DFT results

Task: estimate the r²SCAN+rVV10 result for MnSeTe4Zn4 (I-4) (300 K).
Answer: phonon thermal conductivity in the a direction inside one 100 nm grain 3.6 W/(m·K), b-axis κ_ph within one 100 nm crystallite 3.6 W/(m·K) and κ_L along c in a single 100 nm grain 3.5 W/(m·K)